{"compound": "gallium zinc oxide (amorphous, 5 Ga per 1 Zn)", "system": "O atom (bonded to 2 Ga and 1 Zn; 3.98 Å from the defect) at an O vacancy (charge 0; the missing O was bonded to 3 Ga; nearest metals Ga at 1.5 Å, Ga at 1.7 Å, Ga at 2.4 Å, Ga at 3.1 Å and Ga at 3.4 Å)", "method": "HSE06 on r2SCAN geometries", "remark": "such values missed their lab check; a learned potential made the glass; the sign means little, as η is near 1", "C_Q (e²qQ/h) of ¹⁷O [MHz]": -5.32}
{"compound": "indium zinc oxide (amorphous, 1 In per 2 Zn)", "system": "O atom (bonded to 4 Zn at 1.83 to 2.13 Å), defect-free, quenched sample 6", "method": "LAK on r2SCAN geometries", "remark": "such values missed their lab check; a learned potential made the glass", "C_Q (e²qQ/h) of ¹⁷O [MHz]": 2.17}